First-principles data

Compound	Symmetry	Functional	Total magnetic moment per atom [μB/atom]
Rb2NiCrS4	Fddd, #70	r2SCAN+rVV10	0.00
ZrTa2Ru3	P4/mmm	r²SCAN	0.00
CaBe2Ge2-type CeIr2Si2	-	r²SCAN	0.00
TiV2O6	Cm, #8	r2SCAN+U	0.00
SrCrC	P4/nmm, #129	r2SCAN+rVV10	0.00
Cs2CrNp2S6	C2/m, #12	r2SCAN+rVV10	0.91
In2Cr2F7	Cmmm, #65	r2SCAN+U	0.00
Cr2Al	I4/mmm	r²SCAN	0.00
VFe2Co	P4/mmm, #123	r²SCAN	1.27
KEu(SO4)2	P-3m1, #164	r²SCAN	0.50
Na2TlCrBr6	R3, #146	r2SCAN+U+rVV10	0.30
Ni2IrCu	Cmmm, #65	r²SCAN	0.33